Crystal; Symmetry; Case; Functional; Remark; Result; expt.
monoclinic GaAlO3; C2/m; (110) slab, 5.8 Å thin film; DFT (PBEsol); -; E_vac − E_VBM 7.1 eV; -
Sn2GeSe6; C2/m; sheet, 2 layers; SCAN; -; E_vac − E_VBM 6.1 eV; -
hcp Ni; -; (11-20) slab, 5.0 Å thin film; PET-OMat-S (machine-learned potential); -; E_surf 2.4 J m-2; Ni (Fm-3m): mean surface energy = 1.9 J/m²
Cd2Zn2S3Se; Pmm2; neutral cadmium vacancy (V_Cd) (next to 2 S and 2 Se), vs. pure elements, 32 atoms/cell; DFT (PBE); -; formation enthalpy 3.3 eV; -
RhCo4; I4/m; (110) slab, 11.9 Å thin film; RPBE; -; E_vac − E_F 3.8 eV; -
LiMg2Pt; Fm-3m; (110) slab, 9.0 Å thin film; WC; -; density of states within about 0.2 eV of the Fermi energy 0.423 states/eV per atom; -
RuAl2; I4/mmm; (110) slab, 17.8 Å thin film; PET-MAD-S 1.6 (machine-learned potential); -; E_surf 1.9 J m-2; -
CsLuS2; P6_3/mmc; (11-20) slab, 9.9 Å thin film; DFT-LDA; -; E_vac − E_VBM 4.1 eV; -
Si5C; Imm2; (100) slab, 3.5 Å thin film; DFT (PBE); -; electron affinity χ 4.3 eV; -
TaWS2Se2; P3m1; neutral tantalum vacancy (V_Ta), vs. pure elements, 24 atoms/cell; rev-vdW-DF2; doubtful: it includes the strain energy of another functional's geometry; formation enthalpy 4.2 eV; -
TiSiC2; R3m; (11-20) slab, 8.0 Å thin film; DFT (PBE); -; electron affinity χ 3.6 eV; -
KRbAl2Ge2O8; P3; -; PBE0@PBE; -; "theoretical max. energy gap near E_F 6.320 eV; theoretical gap between the highest occupied and lowest unoccupied levels 6.320 eV"; -
TiCrSe2; P-3m1; (11-20) slab, 7.1 Å thin film; DFT-LDA; -; "Fermi-level density of states 0.620 states/eV per atom; spin polarisation near the Fermi level -38.96 %; highest spin moment of any atom 3.493 μ_B"; -
Mg4SnPbO8; F-43m; -; DFT (PBE); -; "Voigt–Reuss–Hill shear modulus 59.13 GPa; VRH Young's modulus 154.5 GPa; Γ-point frequency of the computational cell's topmost phonon branch 648.3 cm⁻¹; mixing energy relative to Mg2PbO4 and Mg2SnO4 in the Fd-3m structure 3.888 meV atom⁻¹; Poisson's ratio (Hill) 0.306; v_L (polycrystal) 6.229 km/s"; -
SnSi5C6; P3m1; boron-on-carbon substitution (B_C) (site 6 of 6), 1 out of 24; DFT (PBEsol); doubtful; "net spin magnetisation per cell 0.248 μ_B; highest spin moment of any atom 0.032 μ_B"; -
RuCo6; C2/m; (100) slab, 11.7 Å thin film; DFT (PBEsol); -; E_surf 3.2 J m-2; -